Simulation summary

Within r2SCAN+rVV10, tetragonal GaAlAs2 (space group P4_12_12) is found to have a theoretical density of 4.30 g cm⁻³, a decomposition energy (negative if stable) of 92 meV atom⁻¹ and an E_coh of 3.66 eV per atom.

a (100)-oriented monoclinic Zr4C2O surface (space group C2/m) was studied in r2SCAN, where its vacuum work function equals 4.42 eV.